DFT results

1. ordered Sn$_{0.05}$Ge$_{0.05}$Si$_{0.9}$ (Cm, No. 8): PBEsol formation energy referenced to the Cm phases of GeSi$_9$ and SnSi$_9$ 0.957 meV/atom